{"formula": "orthorhombic PdRhGe2", "sg": "Pmn21", "xc": "r2SCAN", "interband ε2 (3 eV)": 17, "interband ε2 (5 eV)": 12}